compound	symmetry	functional	lattice thermal conductivity in its best direction at 300 K by the Boltzmann equation in r2SCAN [W/(m K)]
tetragonal NaRhGeO4	P4122	r2SCAN	18.38